Simulation summary

Ti2InH2 (I4/mmm) / r²SCAN / theoretical density: 6.01 g/cm^3 / energy above the convex hull of competing phases: 11 meV atom⁻¹ / cohesion energy: 3.71 eV/atom / Fermi-level density of states: 0.59 per eV per atom
Li3Au (P63/mmc) / r²SCAN / total magnetic moment per atom: 0.0 μB per atom
Cs2LiLaI6 (C2/m) / r²SCAN+rVV10 / E_form: -1.7 eV/atom
KICl2 (Pbca) / r²SCAN+rVV10 / energy above the convex hull of competing phases: 22 meV atom⁻¹